{"compound": "pristine Cu(111)", "system": "(cyclopentadienyl)tris(dimethylamido)hafnium adsorbed on a full inhibitor layer of 1-octanethiol (bound by OctSH → C8H17S* + ½ H2; 6.1 per nm²), 1.48 nm² cell", "method": "transition-state theory on optB88-vdW//r2SCAN+rVV10", "remark": "not checked against measurements; with estimated vibrations", "log10 of the rate coefficient for molecular desorption in s⁻¹ at 150 °C": 11.9}
{"compound": "β-Si3N4(0001) surface terminated with 6.0 OH nm⁻² and 6.0 NH nm⁻²", "system": "tetrakis(tert-butoxo)hafnium adsorbed, 1.50 nm² cell", "method": "transition-state theory on rev-vdW-DF2//r2SCAN+rVV10", "remark": "not checked against measurements; the slab has a lower form", "log10 of the rate coefficient for molecular desorption in s⁻¹ at 150 °C": 12.4}
{"compound": "Si(100)-(2×1), with one H on each dimer atom", "system": "SnCl4 adsorbed, 1.18 nm² cell", "method": "transition-state theory on r2SCAN+rVV10", "remark": "not checked against measurements", "log10 of the rate coefficient for molecular desorption in s⁻¹ at 150 °C": 12.8}
{"compound": "Cl-terminated monoclinic HfO2(-111) (2.3 terminal and 6.9 bridging Cl nm⁻²)", "system": "butanethiol adsorbed, 1.31 nm² cell", "method": "transition-state theory on rev-vdW-DF2//r2SCAN+rVV10", "remark": "not checked against measurements; includes the strain of a crowded layer", "log10 of the rate coefficient for molecular desorption in s⁻¹ at 150 °C": 12.5}
{"compound": "bare W(110)", "system": "tetrakis(tert-butoxo)hafnium adsorbed on a full inhibitor layer of butylphosphonic acid (bound by BuPO3H2 → PC4H10O3* + ½ H2; 5.4 per nm²), 1.48 nm² cell", "method": "transition-state theory on r2SCAN+rVV10", "remark": "not checked against measurements; with estimated vibrations", "log10 of the rate coefficient for molecular desorption in s⁻¹ at 150 °C": 11.8}
{"compound": "methylated amorphous SiO2 (a model of SiOCH), with 2.8 Si-CH3 and 1.4 OH per nm², carrying the product of O-H* + Ru(PhEt)(Et-chd) → O-Ru(PhEt)(Et-chd·H)*", "system": "H2 adsorbed, 1.45 nm² cell", "method": "transition-state theory on ωB97M-V//r2SCAN+rVV10", "remark": "not checked against measurements; one patch of a glass that a learned potential made; the slab may have a lower form", "log10 of the rate coefficient for molecular desorption in s⁻¹ at 150 °C": 12.0, "log10 of the rate coefficient for molecular desorption in s⁻¹ at 250 °C": 11.9, "log10 of the rate coefficient for molecular desorption in s⁻¹ at 350 °C": 11.9, "log10 of the rate coefficient for molecular desorption in s⁻¹ at 450 °C": 11.8}
{"compound": "bare TiN(100) surface", "system": "tricarbonyl(trimethylenemethane)ruthenium adsorbed on a full inhibitor layer of HCOOH (bound by HCOOH → CHO2* + ½ H2; 5.6 per nm²), 1.78 nm² cell", "method": "transition-state theory on r2SCAN+rVV10", "remark": "not checked against measurements; with estimated vibrations", "log10 of the rate coefficient for molecular desorption in s⁻¹ at 150 °C": 12.1}
{"compound": "pristine Ru(0001)", "system": "tetrakis(tert-butoxo)hafnium adsorbed on a full inhibitor layer of ethanol (bound by EtOH → C2H5O* + ½ H2; 5.7 per nm²), less one molecule per cell,, 1.57 nm² cell", "method": "transition-state theory on optB88-vdW//r2SCAN+rVV10", "remark": "not checked against measurements; with estimated vibrations", "log10 of the rate coefficient for molecular desorption in s⁻¹ at 150 °C": 8.1, "log10 of the rate coefficient for molecular desorption in s⁻¹ at 250 °C": 10.6, "log10 of the rate coefficient for molecular desorption in s⁻¹ at 350 °C": 12.2}
{"compound": "amorphous Al2O3 with 7.2×10¹⁴ OH/cm²", "system": "H2 adsorbed on a full inhibitor layer of HCOOH (bound by HCOOH + OH* → CHO2* + H2O; 4.5 per nm²), 1.11 nm² cell", "method": "transition-state theory on r2SCAN+rVV10", "remark": "this method missed its lab check on layers' densities and losses; one patch of a glass that a learned potential made; the slab has a lower form", "log10 of the rate coefficient for molecular desorption in s⁻¹ at 350 °C": 13.0, "log10 of the rate coefficient for molecular desorption in s⁻¹ at 450 °C": 13.0}
{"compound": "hydroxylated m-ZrO2(-111) with 4.5 bridging OH/nm²", "system": "HfCl4 adsorbed on a full inhibitor layer of bis(dimethylamino)dimethylsilane (bound by SiMe2(NMe2)2 + H* → SiC4H12N* + C2H7N; 2.3 per nm²), 1.33 nm² cell", "method": "transition-state theory on HSE06-D3(BJ)//r2SCAN+rVV10", "remark": "not checked against measurements; the reference layer relaxed to a lower form; with estimated vibrations", "log10 of the rate coefficient for molecular desorption in s⁻¹ at 150 °C": 12.1, "log10 of the rate coefficient for molecular desorption in s⁻¹ at 250 °C": 13.0}
{"compound": "bare Mo(110)", "system": "Mo(CO)6 adsorbed on a full inhibitor layer of 1-hexyne (bound by BuCCH → C6H9* + ½ H2; 5.9 per nm²), less one molecule per cell,, 1.54 nm² cell", "method": "transition-state theory on optB88-vdW//r2SCAN+rVV10", "remark": "not checked against measurements; with estimated vibrations", "log10 of the rate coefficient for molecular desorption in s⁻¹ at 150 °C": 10.5, "log10 of the rate coefficient for molecular desorption in s⁻¹ at 250 °C": 11.7, "log10 of the rate coefficient for molecular desorption in s⁻¹ at 350 °C": 12.4}